| crystal | symmetry | system | method | remark | result |
|---|---|---|---|---|---|
| adsorbate-free Ru (0001) facet | - | Cl atom (bonded to 3 Ru of the surface) of reacted SiMe2Cl2 (split into C2H6ClSi (on Ru) and Cl (on Ru)), coverage 0.99 per nm² | PBEsol ΔSCF on r²SCAN+rVV10 geometries | not checked against measurements; other products may be lower | core-level Cl 2p3/2 binding-energy shift (relative to Cl bonded to Si in gaseous SiMe2Cl2, after adding the adsorbate-free surface's work function) -1.62 eV |
| fragmentation of an isolated SnH(OH)3 molecule into SnH(OH)2⁻ and OH upon electron attachment | - | - | B2GP-PLYP-D3(BJ)//ωB97X-D3(BJ) | not checked against measurements | reaction threshold energy from thermochemistry at 0 K 1.51 eV |
| pseudomorphic GaP layer on the Si(001) substrate | - | P atom (bonded to 1 Si at 2.30 Å and 3 Ga at 2.36 to 2.41 Å; 1.3 Å into the GaP from the interface) in a stack | PBEsol ΔSCF on HSE06 geometries | atoms' shifts narrowly missed their lab check; one small model of the interface | phosphorus 2p binding energy minus its average over the interior of the GaP 0.13 eV; P 2p BE shift due to initial-state effects, relative to the average BE inside the GaP 0.14 eV; total minus initial-state P 2p core-level shift (both relative to the mean line inside the GaP) -0.01 eV |
| ZrO2 | P42/nmc | Pt on Zr's site, in the growth that favours it most, with chemical potentials relative to the elements of 0 eV for Pt and -8.96 eV for Zr | r²SCAN with HSE06 band edges | an unsure finite-size correction; not checked against measurements | defect formation energy of the +6 charge state for EF at the valence band edge -4.88 eV |
| hydroxylated (-111) surface of monoclinic HfO2, bearing 2.3 terminal and 2.3 bridging OH groups per square nanometre | - | reaction O-H* + Hf(OiPr)4 → O-Hf(OiPr)3* + iPrOH (first ligand exchange), 1.31 nm² cell | transition-state theory on HSE06-D3(BJ)//r²SCAN+rVV10 | r2SCAN+rVV10 missed its lab check on barriers; the products lie above the transition state | log10 k (s⁻¹) for barrier crossing from the adsorbed state, 100 °C 5.4; log10 k (s⁻¹) for barrier crossing from the adsorbed state, 200 °C 7.0; log10 k (s⁻¹) for barrier crossing from the adsorbed state, 300 °C 8.0; log10 k (s⁻¹) for barrier crossing from the adsorbed state, 400 °C 8.7 |
| interstitial O in amorphous In-Zn-O with an In/Zn atomic ratio of 1/5 | - | at a site where it rests at charge 0 as a peroxide ion, with O bonded to Zn at 1.99 Å, Zn at 2.01 Å, Zn at 2.30 Å, and O bonded to Zn at 1.96 Å, Zn at 2.05 Å | HSE06 | a learned potential made the glass; not checked against measurements, and a related check on crystals missed; one site in one model | (0/2-) thermodynamic transition level above the valence band edge 1.59 eV |
| amorphous Si3N4 film surface with NH2 and NH site densities of 4.3 and 4.3 nm⁻², respectively | - | reaction N-H* + Ru(tmm)(CO)3 → N-Ru(CO)3(tmm·H)* (Ru(tmm)(CO)3 = tricarbonyl(trimethylenemethane)ruthenium) at a full inhibitor layer of benzenethiol (bound by PhSH + NH2* → C6H5S* + NH3; 3.4 per nm²), 1.16 nm² cell, gas at 10 Pa | transition-state theory on HSE06-D3(BJ)//r²SCAN+rVV10 | not checked against measurements; from a constrained structure, not a true saddle; its edge-sharing tetrahedra may be unusually reactive; one patch of a glass that a learned potential made; the final products' energy is unknown; the slab has a lower form; with estimated vibrations | lg(r_net / s⁻¹) per site, competing pathways excluded, T = 150 °C -45.2; lg(r_net / s⁻¹) per site, competing pathways excluded, T = 250 °C -36.6; lg(r_net / s⁻¹) per site, competing pathways excluded, T = 350 °C -30.8 |
| aqueous cleavage of the Si-O bond of SiF3-OSO2OH (a cluster model of SiO2 in sulfuric acid) by H3PO4 | - | 3 further explicit waters, etchant at 1 mol/L, associative path | LC-ωPBE-D3(BJ)/SMD//B3LYP-D4 | this method missed its lab check | relative Gibbs energy of the post-reaction complex (25 °C, separated reactants as zero) -47.3 kJ mol⁻¹ |
| Br atom elimination from RuBr(CO)2 upon gas-phase electron capture to leave the Ru(CO)2⁻ anion | - | - | PBE0-D3(BJ)//ωB97X-D3(BJ) | not checked against measurements | reaction threshold energy from thermochemistry at 0 K 2.14 eV |
| breakdown of Al(CH3)Cl2 already adsorbed on nickel (111) into AlCl2* and CH3* | - | - | harmonic transition-state theory on r²SCAN+rVV10//rev-vdW-DF2 | the same calculation in rev-vdW-DF2 missed its lab check on barriers; no saddle, as the path falls straight to the products | lg(k_rev/s⁻¹) at 300 °C, site-normalised, unit coverages 10.4; common logarithm of the reaction probability per molecule striking the surface from the gas at 300 °C 0.0 |
| one chromium atom on an unsupported, defect-free monolayer of 1T-HfS2 | - | - | rev-vdW-DF2 on r²SCAN+rVV10 geometries | the same calculation in r2SCAN+rVV10 missed its lab check; may not be converged | ETS (through-sheet penetration, free atom = 0) 0.12 eV |
| SiO2 on Si0.5Ge0.5(001) strained to Si | - | added B atom (bonded to 2 Si at 1.94 to 1.97 Å and 1 Ge at 2.07 Å; 1.1 Å into the Si0.5Ge0.5 from the interface) at a Si dangling bond (backed by two Si and one Ge, a centre of the Pb family) with B in place of the Si (charge -1; spin moment 1 μB; 1.1 Å into the Si0.5Ge0.5 from the interface) in a stack | PBEsol ΔSCF on HSE06 geometries | atoms' shifts narrowly missed their lab check; one small model of the interface; the alloy is an ordered stand-in; the mean of any spin-split line | B 1s binding energy relative to the Si0.5Ge0.5 VBM, calibrated to one measured peak 187.93 eV |
| aqueous conversion of [B(C6H6O7)(OH)(H2O)] (tetrahedral, singlet, ligand bound by 1 alcohol O and 1 carboxyl O, protonated at carboxyl O ×2) to [B(C6H6O7)(OH)] (trigonal planar, singlet, ligand bound by 1 alcohol O and 1 carboxyl O, protonated at carboxyl O ×2) | - | balanced by liquid water; ligand, in any protonation state: citrate | r²SCAN-D4/SMD//B3LYP-D4 with no outer waters | not checked against measurements | standard free energy change ΔG° at 25 °C -8.8 kJ mol⁻¹ |
| free pair of neutral hafnium and osmium atoms | - | lowest electronic state found, spin-unrestricted | scalar-relativistic ωB97M-V | unlike r2SCAN's | N↑ − N↓ at 0.6 Å separation 0.00; N↑ − N↓ at 0.8 Å separation 0.00 |
| SiBr(CH3)3 adsorbed on the Mo (110) facet | - | - | optB88-vdW//rev-vdW-DF2 | the same calculation in rev-vdW-DF2 missed its lab check | adsorption energy E_ads (negative = bound) -0.88 eV; formation energy with CH4(g), SiH4(g), HBr(g) and H2(g) as reference species -1.23 eV |
| gas-phase dissociation HfCl3(dmp) → HfCl3 + dmp | - | dmp: 3-dimethylaminopropyl | PBE0-D3(BJ)//ωB97X-D3(BJ) | not checked against measurements | bond dissociation energy at 0 K 4.02 eV |